First-principles data

[EAM (force field)] tetragonal Ni1 Pd1 Pt8 in No. 83, -1.6% biaxial strain parallel to (001) (remark: without LO-TO splitting): ω_max(Γ) = 192 cm-1
[r2SCAN meta-GGA] Ni2AgSb in Fm-3m, on the lattice of Ni2CuSb: mean density of states in a window of roughly ±0.2 eV centred on E_F = 0.429 states/eV per atom, avg. Fermi velocity v_F = 7.406 10⁵ m/s, largest atomic spin magnetic moment = 0.000 μ_B, Drude plasma energy ħω_p averaged over directions = 7.031 eV, ⟨ρλ⟩ (orientational average) = 7.588 10⁻¹⁶ Ω m²
[HSE06 hybrid DFT] tetragonal As1 Na2 Se4 Tl1 in No. 121: electron effective mass = 2.39 m₀
[HSE06 hybrid DFT] monoclinic Br4 Cl2 Na1 Rb1 Te1 in No. 5: calculated band gap = 3.5 eV
[HISS] AlB2-type MnB2 in P6/mmm, +3.38% shear strain between [0001] and [11-20]: mean density of states in a window of roughly ±0.4 eV centred on E_F = 0.087 states/eV per atom, maximum zone-centre phonon frequency ω_max of the modelled cell = 957.9 cm-1, strain energy = 3.118 meV per atom, shearing stress (τ) = 3.524 GPa
[vdW-DF3-opt1] ScClI2 in C2/m: volume per atom = 34 Å^3/atom
[GW (G0W0 from r²SCAN)] tetragonal ordered KMgP0.5Sb0.5 in No. 99: calculated band gap = 2.3 eV
[r2SCAN meta-GGA] Y2NiAuC in P4/mmm: basal-plane resistivity due to electron-phonon scattering at 300 K = 33.55 μΩ·cm, phonon resistivity ρ_ph parallel to c at T = 300 K = 14.41 μΩ·cm, electron-phonon coupling parameter = 0.427, mean free path of electrons at 300 K = 5.325 nm